Simulation summary

Within RPBE//r2SCAN+rVV10, the reaction Fe(acac)2* + F* + Sn(acac)2(g) → Fe(acac)3* + SnF(acac)(g) at a top Fe atom (originally bonded to 5 F) on fivefold site on the (011̄2) surface of FeF₃ (1.33 nm^2 surface supercell) (remark: not checked against measurements; a state may be metastable; crowded by its periodic images) is found to have an energy of reaction for ligand uptake of 2.29 eV.